{"formula": "NaY₂AgSe₄", "sg": "P2/m, no. 10", "case": "neutral selenium vacancy (next to 1 Ag, 2 Na and 3 Y), vs. pure elements, 32 atoms/cell", "xc": "HSE06", "remark": "doubtful: it includes the strain energy of another functional's geometry", "formation enthalpy [eV]": 3.47}
{"formula": "La₈Ge₃AsTe₄", "sg": "R3̄m, no. 166", "case": "neutral tellurium vacancy (site 2 of 2), vs. pure elements, 32 atoms/cell", "xc": "optPBE-vdW", "remark": "doubtful: it includes the strain energy of another functional's geometry", "formation enthalpy [eV]": 4.25}
{"formula": "Ti₂PtPd", "sg": "Cmmm, no. 65", "case": "neutral oxygen interstitial defect, vs. pure elements, 32 atoms/cell", "xc": "MACE-MPA-0 (machine-learned potential)", "formation enthalpy [eV]": -3.37}
{"formula": "Ag₂In₂SO₃", "sg": "Pm, no. 6", "case": "neutral silver vacancy (next to 2 O), vs. pure elements, 32 atoms/cell", "xc": "r2SCAN", "remark": "doubtful: it includes the strain energy of another functional's geometry", "formation enthalpy [eV]": 0.70}
{"formula": "Sr₂AuAg₃Al₄", "sg": "P4̄m2, no. 115", "case": "neutral aluminum vacancy (site 2 of 3), vs. pure elements, 30 atoms/cell", "xc": "HSE06", "remark": "doubtful: it includes the strain energy of another functional's geometry", "formation enthalpy [eV]": 1.06}
{"formula": "Ba₂Mg₆Ga₃", "sg": "P31m, no. 157", "case": "neutral gallium vacancy, vs. pure elements, 33 atoms/cell", "xc": "TM", "remark": "doubtful: it includes the strain energy of another functional's geometry", "formation enthalpy [eV]": 0.84}
{"formula": "MoCrC", "sg": "P3m1, no. 156", "case": "neutral chromium vacancy, vs. pure elements, 27 atoms/cell", "xc": "r2SCAN", "formation enthalpy [eV]": 2.33}
{"formula": "AlNbCN", "sg": "P3m1", "case": "neutral N-on-Al antisite (next to 4 C), 36-atom cell, from the pure elements", "xc": "PBEsol", "formation enthalpy [eV]": 5.61}
{"formula": "Sr₂Pt₄Zn₃Al", "sg": "P4̄m2, no. 115", "case": "neutral antisite zinc on the platinum sublattice (site 1 of 3), vs. pure elements, 40 atoms/cell", "xc": "PET-OMAD-S (machine-learned potential)", "formation enthalpy [eV]": 1.14}
{"formula": "TiWN₂", "sg": "P3m1, no. 156", "case": "neutral nitrogen vacancy (next to 3 Ti and 1 W), vs. pure elements, 32 atoms/cell", "xc": "PBEsol", "formation enthalpy [eV]": 2.47}
{"formula": "L13 Pt₃Cu", "case": "neutral antisite platinum on the copper sublattice, supercell size: 32 atoms, chemical potential limit: Cu-rich", "xc": "r2SCAN", "formation enthalpy [eV]": 0.92}
{"formula": "Mg8ScPt6", "sg": "R-3", "case": "neutral Pt vacancy, 30-atom cell, from the pure elements", "xc": "r2SCAN", "formation enthalpy [eV]": 2.05}
{"formula": "TaPt", "sg": "P4/nmm", "case": "neutral Ta-on-Pt antisite, 32-atom cell, Pt-rich", "xc": "PBEsol", "formation enthalpy [eV]": 3.37}
{"formula": "MgZrCo", "sg": "Cmcm, no. 63", "case": "neutral zirconium vacancy, vs. pure elements, 36 atoms/cell", "xc": "PBEsol", "formation enthalpy [eV]": 3.87}
{"formula": "Sr₂Fe₂OSe₂F₂", "sg": "I4/mmm, no. 139", "case": "neutral iron interstitial, vs. pure elements, 36 atoms/cell", "xc": "HSE06", "remark": "doubtful: it includes the strain energy of another functional's geometry", "formation enthalpy [eV]": 3.42}
{"formula": "Zr₂S", "sg": "P6₃/mmc, no. 194", "case": "neutral sulfur vacancy, supercell size: 24 atoms, chemical potential limit: S-rich", "xc": "r2SCAN+SOC", "remark": "doubtful: it includes the strain energy of another functional's geometry", "formation enthalpy [eV]": 4.75}